DFT results

The (110) surface of (B4P5H20)(BF4) [P1] was studied in DFT (r2SCAN), where its γ<sub>surf</sub> equals 0.03 J/m^2.